With HISS, we obtain for low-density a-InGaZnO4 (5.53 g/cm³) with interstitial H (mean over sites) (remark: a learned potential made the glass; not checked against measurements) a minimum single-hop proton migration barrier to another O, q = +1 of 0.74 eV.